DFT results

crystal; space group; system; theory; remark; lowest plasmon energy for the electric field along the most conductive direction or averaged over directions [eV]
Ir1 Li1 O3; R3c, #161; wavelength: 633, thickness: 200; PBEsol, for the best-conducting or the mean polarisation; -; 1.91
Pt1 Sb1 Sr1; P-6m2, #187; -; r2SCAN, for the best-conducting or the mean polarisation; above a zero of ε1 at 0.97 eV that is too damped to count; 3.32
Ca1 Cd2 In1; Fm-3m, #225; -; r2SCAN, for the best-conducting or the mean polarisation; -; 9.29
LiSn; P2/m; -; r2SCAN, for the best-conducting or the mean polarisation; -; 13.18
Au4 Ba3 Li2; I4/mmm, #139; -; r2SCAN, for the best-conducting or the mean polarisation; -; 2.73
Al1 C1 Th3; Pm-3m, #221; -; r2SCAN, for the best-conducting or the mean polarisation; -; 8.92
Cu1 Hg3 Mg5; P63/mcm, #193; -; r2SCAN, for the best-conducting or the mean polarisation; -; 10.64
Pd2 V1; Immm, #71; -; r2SCAN, for the best-conducting or the mean polarisation; above a zero of ε1 at 0.88 eV that is too damped to count; 9.65
Au2 Y1 Zn1; Fm-3m, #225; -; r2SCAN, for the best-conducting or the mean polarisation; -; 12.19
AlB2-type ThAl2; -; -; r2SCAN, for the best-conducting or the mean polarisation; -; 13.90
Bi1 Pd2 Sb1; P-6m2, #187; -; r2SCAN, for the best-conducting or the mean polarisation; -; 14.16
Pt1 Sc2; Pnma, #62; -; r2SCAN, for the best-conducting or the mean polarisation; above a zero of ε1 at 1.12 eV that is too damped to count; 13.26
Li1 Mg1 Pt2 Sb2; R3m, #160; -; r2SCAN, for the best-conducting or the mean polarisation; -; 15.29
Al1 Rh1 Si1; Pnma, #62; -; r2SCAN, for the best-conducting or the mean polarisation; above a zero of ε1 at 1.13 eV that is too damped to count; 21.07
Hg4NbCl6; P-31m; -; r2SCAN+rVV10, for the best-conducting or the mean polarisation; -; 2.33
Al1 Ca2 Pt2; C2/c, #15; -; r2SCAN, for the best-conducting or the mean polarisation; -; 9.44
Sb1 V1 Zr1; I4/mmm, #139; -; r2SCAN, for the best-conducting or the mean polarisation; -; 18.46
Al1 Pd2 Si1; Fm-3m, #225; wavelength: 633, thickness: 10; PBEsol, for the best-conducting or the mean polarisation; -; 18.14
Ge4 Mo3 Sc2; Pnma, #62; -; r2SCAN, for the best-conducting or the mean polarisation; above a zero of ε1 at 0.15 eV that is too damped to count; 19.55
Se1 Y2; P-3m1, #164; -; r2SCAN, for the best-conducting or the mean polarisation; -; 11.81
LiNiB; Cmcm; -; r2SCAN, for the best-conducting or the mean polarisation; above a zero of ε1 at 2.80 eV that is too damped to count; 11.17
Ga1 Ge2 Pt1 Sr2; P-6m2, #187; wavelength: 633, thickness: 10; r2SCAN+rVV10, for the best-conducting or the mean polarisation; above a zero of ε1 at 1.35 eV that is too damped to count; 12.59
Na5 Sb4; I4/mmm, #139; -; r2SCAN+rVV10, for the best-conducting or the mean polarisation; -; 12.36
Li1 Pt1 Sn1; F-43m, #216; -; r2SCAN, for the best-conducting or the mean polarisation; above a zero of ε1 at 4.38 eV that is too damped to count; 7.35